Calculated properties

| formula | case | functional | remark | result |
|---|---|---|---|---|
| clean InN(10-10) | reaction AlCl3(g) → AlCl2* + Cl* (dissociative adsorption; AlCl2 goes to the N atom and Cl to the In atom) at two top atoms that face each other across a trough (bare In and bare N), 1.61 nm² cell | r2SCAN+rVV10 | - | product-state bond length of the newly formed Al–N bond 1.91 Å; product-state bond length of the newly formed Cl–In bond 2.66 Å |
| N2 adsorbed on Mo(110) precovered with 1.1 PhMe per nm² | 1.75 nm² cell | RPBE//rev-vdW-DF2 | the same calculation in rev-vdW-DF2 missed its lab check on clean surfaces | chemisorption or physisorption energy (negative if bound) -0.85 eV |